DFT results

net deposition reaction Pt(CH2CHCH2)2 (g) + 1⁄2 Si2H6 (g) -> PtSi (s) + 2 CH3CHCH2 (g) + 1⁄2 H2 (g) | optB88-vdW//rev-vdW-DF2 (remark: this method missed its lab check, putting depositions too far uphill) | reaction energy (electronic): -3.39 eV | reaction free energy at 200 °C with each gas at 1 bar: -4.02 eV | reaction free energy at 300 °C with each gas at 1 bar: -4.18 eV | reaction free energy at 400 °C with each gas at 1 bar: -4.33 eV
reaction Mo(acac)3(g) + 3/2 Si2H6(g) → Mo(s) + 3 SiH3OC(CH3)(CHC(CH3)(O))(g), acac: acetylacetonate | RPBE//rev-vdW-DF2 (remark: this method missed its lab check, putting depositions too far uphill) | reaction energy (electronic): 0.12 eV | reaction free energy at 200 °C with each gas at 1 bar: -0.29 eV | reaction free energy at 300 °C with each gas at 1 bar: -0.39 eV | reaction free energy at 400 °C with each gas at 1 bar: -0.49 eV
reaction Ru(acac)3(g) + 9 O2(g) → Ru(s) + 9 CO2(g) + 6 CO(g) + 21/2 H2(g), acac: acetylacetonate | optB88-vdW//rev-vdW-DF2 (remark: this method missed its lab check, putting depositions too far uphill) | reaction energy (electronic): -26.71 eV | reaction free energy at 200 °C with each gas at 1 bar: -38.71 eV | reaction free energy at 300 °C with each gas at 1 bar: -40.75 eV | reaction free energy at 400 °C with each gas at 1 bar: -42.81 eV
reaction 3 Rh(CH2CHCH2)3(g) + 8 SiH2I2(g) → Rh3Si4(s) + 4 SiI4(g) + 9 CH3CHCH2(g) + 7/2 H2(g) | optB88-vdW//rev-vdW-DF2 (remark: this method missed its lab check, putting depositions too far uphill) | reaction energy (electronic): -10.93 eV | reaction free energy at 200 °C with each gas at 1 bar: -14.26 eV | reaction free energy at 300 °C with each gas at 1 bar: -15.03 eV | reaction free energy at 400 °C with each gas at 1 bar: -15.79 eV
reaction Nb(CH3)3Cl2(g) + 3/2 Si2H6(g) → NbSi2(s) + SiCl2(g) + 3 H2(g) + 3 CH4(g) | rev-vdW-DF2 (remark: this method missed its lab check, putting depositions too far uphill) | reaction energy (electronic): -3.66 eV | reaction free energy at 200 °C with each gas at 1 bar: -5.79 eV | reaction free energy at 300 °C with each gas at 1 bar: -6.24 eV | reaction free energy at 400 °C with each gas at 1 bar: -6.68 eV
the reaction W((CH3)3CN)2(N(CH3)2)2(g) + 2 SiH3CH3(g) → WSi2(s) + 2 CH3C(CH2)CH3(g) + 2 CH3NCH2(g) + 2 HCN(g) + 7 H2(g) | RPBE//rev-vdW-DF2 (remark: this method missed its lab check, putting depositions too far uphill) | reaction energy (electronic): 6.21 eV | reaction free energy at 200 °C with each gas at 1 bar: -1.47 eV | reaction free energy at 300 °C with each gas at 1 bar: -2.80 eV | reaction free energy at 400 °C with each gas at 1 bar: -4.15 eV
the reaction Ti(N(CH3)2)2Cl2(g) + 4 Al(CH3)2Cl(g) + 3/2 H2(g) → TiAl(s) + 3 Al(CH3)Cl2(g) + 2 CH3NCH2(g) + 5 CH4(g) | r²SCAN+rVV10//rev-vdW-DF2 (remark: this method missed its lab check, putting depositions too far uphill) | reaction energy (electronic): 0.21 eV | reaction free energy at 200 °C with each gas at 1 bar: -1.44 eV | reaction free energy at 300 °C with each gas at 1 bar: -1.79 eV | reaction free energy at 400 °C with each gas at 1 bar: -2.13 eV
reaction Ni(PF3)4(g) + 2 SiH3Cl(g) → NiSi(s) + 4 PF3(g) + SiCl2(g) + 3 H2(g) | rev-vdW-DF2 (remark: this method missed its lab check, putting depositions too far uphill) | reaction energy (electronic): 2.01 eV | reaction free energy at 200 °C with each gas at 1 bar: -1.71 eV | reaction free energy at 300 °C with each gas at 1 bar: -2.40 eV | reaction free energy at 400 °C with each gas at 1 bar: -3.09 eV
the reaction Ni(iPr-dad)2(g) + 6 SiH2Cl2(g) → NiSi2(s) + iPr-dad(g) + 4 SiHCl3(g) + CH3CHCH2(g) + CH2CCH2(g) + 2 HCN(g) + 6 H2(g), iPr-dad: 1,4-diisopropyl-1,4-diazabutadiene | rev-vdW-DF2 (remark: this method missed its lab check, putting depositions too far uphill) | reaction energy (electronic): 4.93 eV | reaction free energy at 200 °C with each gas at 1 bar: -1.45 eV | reaction free energy at 300 °C with each gas at 1 bar: -2.57 eV | reaction free energy at 400 °C with each gas at 1 bar: -3.71 eV
reaction Ir(MeCp)(cod)(g) + 9/2 CH3CH2OH(g) → Ir(s) + 9/2 CH3CHO(g) + 7 C2H4(g), cod: 1,5-cyclooctadiene | RPBE//rev-vdW-DF2 (remark: this method missed its lab check, putting depositions too far uphill) | reaction energy (electronic): 3.61 eV | reaction free energy at 200 °C with each gas at 1 bar: -2.37 eV | reaction free energy at 300 °C with each gas at 1 bar: -3.44 eV | reaction free energy at 400 °C with each gas at 1 bar: -4.51 eV
reaction 12/7 Ni2Si(s) + Ni(CH2CHCH2)Cp(g) → 1/7 Ni31Si12(s) + 11/2 C(s) + 5/2 CH4(g) | optB88-vdW//rev-vdW-DF2 (remark: this method missed its lab check, putting depositions too far uphill) | reaction energy (electronic): -4.69 eV | reaction free energy at 200 °C with each gas at 1 bar: -5.43 eV | reaction free energy at 300 °C with each gas at 1 bar: -5.57 eV | reaction free energy at 400 °C with each gas at 1 bar: -5.70 eV
reaction Rh(EtCp)(cod)(g) + 81/2 O3(g) → Rh(s) + 15 CO2(g) + 81/2 O2(g) + 21/2 H2O(g), cod: 1,5-cyclooctadiene | RPBE//rev-vdW-DF2 (remark: this method missed its lab check, putting depositions too far uphill) | reaction energy (electronic): -142.63 eV | reaction free energy at 200 °C with each gas at 1 bar: -159.19 eV | reaction free energy at 300 °C with each gas at 1 bar: -162.79 eV | reaction free energy at 400 °C with each gas at 1 bar: -166.29 eV
reaction 11 Al(CH3CH(CH2)CH3)3(g) + 2 Rh(C2H4)2Cp(g) → Rh2Al9(s) + 2 AlCp(g) + 33 CH3C(CH2)CH3(g) + 4 C2H4(g) + 33/2 H2(g) | optB88-vdW//rev-vdW-DF2 (remark: this method missed its lab check, putting depositions too far uphill) | reaction energy (electronic): 20.47 eV | reaction free energy at 200 °C with each gas at 1 bar: -14.40 eV | reaction free energy at 300 °C with each gas at 1 bar: -20.61 eV | reaction free energy at 400 °C with each gas at 1 bar: -26.84 eV
reaction TaI5(g) + 2 SiHCl3(g) + 9/2 H2(g) → TaSi2(s) + 6 HCl(g) + 5 HI(g) | r²SCAN+rVV10//rev-vdW-DF2 (remark: this method missed its lab check, putting depositions too far uphill) | reaction energy (electronic): 6.82 eV | reaction free energy at 200 °C with each gas at 1 bar: 4.24 eV | reaction free energy at 300 °C with each gas at 1 bar: 3.74 eV | reaction free energy at 400 °C with each gas at 1 bar: 3.25 eV
reaction 2 CoCp(CO)2(g) + 5 Al(CH3)3(g) + 15/2 H2(g) → Co2Al5(s) + 2 CH3CHCH2(g) + 2 C2H4(g) + 4 CO(g) + 10 CH3(g) + 5 CH4(g) | RPBE//rev-vdW-DF2 (remark: this method missed its lab check, putting depositions too far uphill) | reaction energy (electronic): 11.06 eV | reaction free energy at 200 °C with each gas at 1 bar: 5.66 eV | reaction free energy at 300 °C with each gas at 1 bar: 4.50 eV | reaction free energy at 400 °C with each gas at 1 bar: 3.39 eV
the reaction Ir(C2H4)2Cp(g) + Al(CH3)3(g) → IrAl(s) + CpH(g) + 2 C2H4(g) + 2/3 C2H2(g) + 5/3 CH4(g) | r²SCAN+rVV10//rev-vdW-DF2 (remark: this method missed its lab check, putting depositions too far uphill) | reaction energy (electronic): -0.89 eV | reaction free energy at 200 °C with each gas at 1 bar: -3.05 eV | reaction free energy at 300 °C with each gas at 1 bar: -3.47 eV | reaction free energy at 400 °C with each gas at 1 bar: -3.88 eV